Calculated properties

Within r2SCAN, MgTa2S4 (space group Pnnm) is found to have a bulk elastic modulus of 100 GPa.

A sheet of MoCu2Cl6 was studied in r2SCAN, where its work function equals 6.0 eV.

Mg3HgZn2Te6 (space group P3m1) was studied in PBEsol+D3(BJ), where its theoretical maximum gap around the Fermi energy equals 0.801 eV and its theoretical energy gap between occupied and unoccupied states equals 0.801 eV.

InZr2 (space group No. 194) was studied in optB88-vdW, where its mean atomic volume equals 22 A^3/atom.

Within r2SCAN+rVV10, HfTiNi (space group Pnma) is found to have a formation enthalpy of -0.3 eV per atom.

Within LDA, InHf2B2 (space group No. 65) is found to have a density of states within about 0.2 eV of the Fermi energy of 0.305 states/eV per atom.

A neutral Te vacancy (site 5 of 6) in Ge3BiGaTe6 (space group No. 8) (33-atom supercell) was studied in rVV10, where its average outward displacement of the defect's nearest neighbors equals 0.415 Å and its largest displacement of a host atom equals 0.429 Å.

A Li substitutional on Mn (next to 12 Ni) in Ni7Co2FeMn2 (space group No. 99) (1 of 8 replaced) was studied in PBEsol, where its substitutional energy equals 0.5 eV.